DFT results

crystal & space group & case & functional & remark & result \\
\hline
tetragonal Nb$_2$VSi$_2$ & P4/mbm & point defect v$_{\mathrm{Nb}}^{0}$, simulation box of 30 atoms & DFT-HSE06 & - & density of states within about 0.4 eV of the Fermi energy 0.392 states/eV per atom \\
orthorhombic Fe$_4$Co$_2$PtNi$_9$ & Pmmm & - & DFT (LDA) & - & density of states within about 0.4 eV of the Fermi energy 0.980 states/eV per atom; spin polarization around the Fermi energy -51.50 %; maximum spin magnetic moment on a single atom 2.769 μB \\
hexagonal HfZrMoN$_3$ & P6$_3$mc & point defect C$_{\mathrm{N}}$ (next to 3 Hf and 3 Mo), 1 of 24 replaced & DFT-PBEsol & - & density of states within about 0.4 eV of the Fermi energy 0.439 states/eV per atom \\
orthorhombic Sr$_2$Cu$_3$O$_5$ & Cmmm & point defect Co$_{\mathrm{Cu}}$ (site 1 of 2), 1 of 12 replaced & DFT-r2SCAN & doubtful: the run may have ended in a false, metastable or unconverged electronic or spin state & density of states within about 0.4 eV of the Fermi energy 0.167 states/eV per atom; spin polarization around the Fermi energy -18.77 %; cell spin magnetic moment 3.18 μB \\
monoclinic VPt$_3$SSe$_7$ & Pm & point defect v$_{\mathrm{Se}}^{0}$ (site 6 of 7), simulation box of 24 atoms & DFT-r2SCAN & - & density of states within about 0.4 eV of the Fermi energy 0.251 states/eV per atom; spin polarization around the Fermi energy 30.42 %; cell spin magnetic moment 2.574 μB; maximum spin magnetic moment on a single atom 1.448 μB \\
monoclinic ZrNbTi$_6$Si$_8$ & P2/m & point defect V$_{\mathrm{Si}}^{0}$ (next to 1 Nb, 4 Si, 5 Ti and 2 Zr), simulation box of 32 atoms & DFT-PBEsol & - & density of states within about 0.4 eV of the Fermi energy 0.653 states/eV per atom \\
monoclinic NbW$_3$Mo$_6$ & P2$_1$/m & - & r2SCAN-L & - & density of states within about 0.4 eV of the Fermi energy 0.521 states/eV per atom \\
orthorhombic Nb$_{14}$RuPt & Cmmm & point defect V$_{\mathrm{Nb}}^{0}$ (site 4 of 6), simulation box of 32 atoms & DFT-r2SCAN & - & density of states within about 0.4 eV of the Fermi energy 0.989 states/eV per atom \\
monoclinic Ti$_4$NbNi$_3$Ge$_4$ & Pm & - & DFT-PBEsol & - & density of states within about 0.4 eV of the Fermi energy 0.703 states/eV per atom \\
D022 NbPd$_3$ & - & point defect Cd$_{\mathrm{Pd}}$ (site 1 of 2), 1 of 27 replaced & r2SCAN+SOC & - & density of states within about 0.4 eV of the Fermi energy 0.494 states/eV per atom \\
monoclinic Zr$_3$Ir$_2$NiZn$_2$Ga & Cm & - & OFR2 & - & density of states within about 0.4 eV of the Fermi energy 0.632 states/eV per atom \\
monoclinic AgAuNi$_6$In$_2$ & Cm & - & DFT (LDA) & - & density of states within about 0.4 eV of the Fermi energy 1.028 states/eV per atom; formation energy referenced to the P$\bar{1}$ phases of AgNi$_3$In and AuNi$_3$In -3.475 meV per atom \\